First-principles data

Crystal	Space group	System	Functional	Remark	Result
distorted, bare (100) slab of cubic TaN	-	Si atom (in C3H10NSi; bonded to N and 3 C) of reacted SiMe3(NHSiMe3) (split into C3H10NSi (on Ta) and C3H9Si (on Ta)), surface coverage 0.65 nm⁻²	r2SCAN on r2SCAN+rVV10 geometries	the thin slab distorts; the surface is metastable, as it has a lower form; other products may be lower	ground-state partial charge on Si from Bader analysis 2.88 e; Si Bader charge (core-hole state, incl. hole charge) 2.21 e; screening electrons gained by the adsorbate with the core hole (Bader count, which overstates charge transfer) 0.45
bare α-Al2O3(0001)	-	Si atom (in H5Si2; bonded to 2 H and Si, and to O of the surface) of reacted Si2H6 (split into H5Si2 (on O) and H (on Al)), coverage 0.73 per nm²	r2SCAN on r2SCAN+rVV10 geometries	other products may be lower	ground-state partial charge on Si from Bader analysis 2.17 e; Si Bader charge (core-hole state, incl. hole charge) 1.29 e; screening electrons gained by the adsorbate with the core hole (Bader count, which overstates charge transfer) 0.44
Os	P63/mmc	Si migration by the vacancy mechanism, on Os's site, paired with a vacancy of Os	DFT (r2SCAN)	-	Bader charge on Si in the most stable configuration 0.57 e; magnetic moment of Si in the lowest-energy state 0.0 μB; defect-induced volume change upon relaxation, lowest-energy state -5.2 Å^3; minimum Si-Os distance in the ground state 2.63 Å
beta-Si3N4	P63/m	Y on Si's site, charge -1	DFT (r2SCAN)	-	⟨q<sub>Bader</sub>⟩ over 2 Si atoms at 3.3 Å from the defect centre 3.09 e; Bader charge of one N atom 3.4 Å from the defect center -2.31 e
bare NiSi(010), in the setting Pnma, whose b is the shortest axis	-	surface Si atom (bonded to 4 Ni and Si, and to O of the adsorbate; level with the adsorbate-free surface's top heavy atom) beside intact adsorbed EtOH, coverage 0.89 per nm²	r2SCAN on r2SCAN+rVV10 geometries	the thin slab distorts; the surface is metastable, as it has a lower form	ground-state partial charge on Si from Bader analysis 0.77 e; Si Bader charge (core-hole state, incl. hole charge) 0.06 e
amorphous SiO<sub>2</sub> after drying, with 1.4 free OH/nm² and exposed, strained Si centers	-	surface Si atom (bonded to 4 O, and to C of the adsorbate; 1.5 Å below the adsorbate-free surface's top heavy atom) beside intact adsorbed pyrrole, surface coverage 0.69 nm⁻²	r2SCAN on r2SCAN+rVV10 geometries	one small patch, and a learned potential made the glass; the surface is metastable, as it has a lower form	ground-state partial charge on Si from Bader analysis 3.15 e; Si Bader charge (core-hole state, incl. hole charge) 2.99 e
clean (110) surface of molybdenum	-	Si atom (in C3H7Si; bonded to C, and to 4 Mo of the surface) of reacted Si(nPr)Cl3 (split into C3H7Si (on Mo) and 3 × Cl (on Mo)), surface coverage 0.89 nm⁻²	r2SCAN on r2SCAN+rVV10 geometries	other products may be lower	ground-state partial charge on Si from Bader analysis 0.42 e; Si Bader charge (core-hole state, incl. hole charge) -0.32 e; screening electrons gained by the adsorbate with the core hole (Bader count, which overstates charge transfer) 1.38
hydroxylated monoclinic ZrO2(-111), with 4.5 bridging OH per nm²	-	Si atom (in SiH2; bonded to 2 H, and to 2 O of the surface) of reacted SiH2Cl2 (split into SiH2 (on O) and 2 × Cl (on Zr)), coverage 0.75 per nm²	r2SCAN on r2SCAN+rVV10 geometries	other products may be lower	ground-state partial charge on Si from Bader analysis 2.88 e; Si Bader charge (core-hole state, incl. hole charge) 2.42 e; screening electrons gained by the adsorbate with the core hole (Bader count, which overstates charge transfer) 0.45
clean (111) surface of copper	-	Si atom (bonded to 3 H and N, and to 3 Cu of the surface; one of 2 alike) of intact adsorbed trisilylamine, surface coverage 1.14 nm⁻²	r2SCAN on r2SCAN+rVV10 geometries	-	ground-state partial charge on Si from Bader analysis 2.36 e; Si Bader charge (core-hole state, incl. hole charge) 1.31 e; screening electrons gained by the adsorbate with the core hole (Bader count, which overstates charge transfer) 1.01
Si<sub>0.5</sub>Ge<sub>0.5</sub>(100)-p(2×2) (clean, asymmetric-dimer model)	-	surface Si atom (bonded to 2 Si and Ge, and to N of the adsorbate; 0.6 Å below the adsorbate-free surface's top heavy atom) beside reacted SiMe2(NMe2)2 (split into C4H12NSi (on Ge and Si) and C2H6N (on Si)), surface coverage 0.82 nm⁻²	r2SCAN on r2SCAN+rVV10 geometries	one random arrangement of the alloy; other products may be lower	ground-state partial charge on Si from Bader analysis 0.44 e; Si Bader charge (core-hole state, incl. hole charge) -0.44 e
4H-SiC	P63mc	B on C's site next to F on C's site, 4H polytype, charge +2, on the C site with 4 Si at 1.89 Å and the C site with 4 Si at 1.88 to 1.90 Å	DFT (r2SCAN)	-	Bader charge of one Si atom 3.4 Å from the defect center 2.55 e; Bader charge of one C atom 3.8 Å from the defect center -2.73 e; ⟨q<sub>Bader</sub>⟩ over 2 C atoms at 4.0 Å from the defect centre -2.72 e; ⟨q<sub>Bader</sub>⟩ over 2 C atoms at 4.3 Å from the defect centre -2.73 e
sinoite (Si<sub>2</sub>N<sub>2</sub>O)	-	V<sub>Si</sub>–V<sub>O</sub> complex, charge -2, atom: Si with 3 N at 1.65 to 1.66 Å, 2.0 Å from the defect	DFT (r2SCAN)	the vacancy's electrons may be shared out unevenly	ground-state q<sub>Bader</sub>(Si) 2.95 e